DFT results

Task: estimate the DFT (PBEsol) result for the Al2CoNi2Pt(110) surface (No. 99) (6.0 Å thick).
Answer: work function 4.97 eV

Q: What does r2SCAN meta-GGA give for a substitutional Se impurity at the Si site (Se_Si) in cubic Mg2Si (substituted fraction x = 1/16) (remark: doubtful)?
A: The substitution energy E_sub is -0.89 eV.

Q: What does r2SCAN meta-GGA give for Pt3Cu4Sn (P-1)?
A: The unit-cell parameter a is 3.903 angstrom, the b lattice parameter is 4.670 angstrom, the cell length c is 7.143 angstrom, the crystallographic density D_x is 14.08 g/cc, the average nearest-neighbor distance is 2.636 angstrom and the average distance d_avg from Sn to the 12 nearest atoms is 2.737 angstrom.

Q: What does r2SCAN+SOC give for the (100) surface of Cd4ZnSeTe4 (I-4m2) (4.5 Å film) (remark: doubtful: it includes the strain energy of another functional's geometry)?
A: The surface energy σ is 0.24 J m-2.

Task: estimate the HLE16 result for a substitutional In impurity at the Zn site (In_Zn) in AsFrZn (No. 187) (substituted fraction x = 1/12).
Answer: calculated maximum gap around the Fermi energy 0.723 eV and calculated HOMO-LUMO gap 0.000 eV

Q: What does DFT (PBEsol) give for the (100) surface of La5PAs4 (Immm) (8.6 Å film)?
A: The surface energy σ is 1.19 J m-2.

Q: What does mTASK give for the As2In3Sb(110) surface (No. 36) (8.6 Å thick)?
A: The electron affinity (EA) is 3.21 eV.

Q: What does r2SCAN meta-GGA give for AlTi2 (No. 139)?
A: The unit-cell parameter a is 3.175 angstrom and the cell length c is 9.865 angstrom.

Task: estimate the HSE06 hybrid DFT result for Bi substituting for Hf in ScHfN2 (P4/mmm) (1 in 8).
Answer: average DOS within approximately ±0.4 eV of the Fermi level 0.178 states/eV per atom

Q: What does r2SCAN+rVV10 give for Br substituting for Si (6-fold site) in Fe3Al2Si3 (P-1) (1 in 12) (remark: doubtful)?
A: The total magnetization of the cell is 1 Bohr magnetons and the largest on-site spin moment is 1.396 Bohr magnetons.

Task: estimate the r2SCAN meta-GGA result for the NiRh3(111) surface (No. 221) (8.6 Å thick) (remark: doubtful).
Answer: work function 5.08 eV

Q: What does BEEF-vdW give for CaN6Zr5 (No. 12) (remark: doubtful: it includes the strain energy of another functional's geometry)?
A: The ΔE_f is -1.63 eV atom⁻¹.

Q: What does MACE-MPA-0 (machine-learned potential) give for a neutral Lu vacancy (V_Lu) (8-fold site) in Lu5Rh3 (No. 193) (Rh-rich environment, 32 atoms per supercell)?
A: The formation energy E_f is 0.78 eV.

Q: What does HSE06 hybrid DFT give for a 2D sheet of Br6Ca2Mn (No. 12) (1 ML)?
A: The electron affinity (EA) is 2.89 eV.

Q: What does HSE06+D3(BJ) give for Hf3S2Se3TaTe3 (No. 6)?
A: The average DOS within approximately ±0.4 eV of the Fermi level is 0.273 states/eV per atom and the excess enthalpy over a mechanical mixture of P2/m Hf3TaS2Se6 and P2/m Hf3TaS2Te6 is 12.11 meV/atom.

Task: estimate the SCAN+rVV10 result for the (11-20) surface of SrPtWO6 (P312) (7.9 Å film) (remark: doubtful: a missing or small moment may come from starting with too little spin, or none).
Answer: electron affinity (EA) 5.66 eV